DFT results

Cu2F8LaTl (I422) / r²SCAN / first-neighbor distance r(Cu–F) 1.88 Å / first-neighbor distance r(La–F) 2.43 Å / first-neighbor distance r(Tl–F) 2.78 Å
Cu2SbTe (P-6m2) / r²SCAN / minimum Cu–Cu interatomic distance 2.55 Å / first-neighbor distance r(Cu–Sb) 2.73 Å / first-neighbor distance r(Cu–Te) 2.77 Å
ordered Rb1.5Na0.5MnBr4 (P-3m1) / r2SCAN+U+rVV10 / first-neighbor distance r(Mn–Br) 2.44 Å / first-neighbor distance r(Na–Br) 2.84 Å / first-neighbor distance r(Rb–Br) 3.25 Å
C6H3OP (Pnma) / r2SCAN+rVV10 / first-neighbor distance r(C–H) 1.08 Å / minimum C–C interatomic distance 1.21 Å / first-neighbor distance r(P–O) 1.49 Å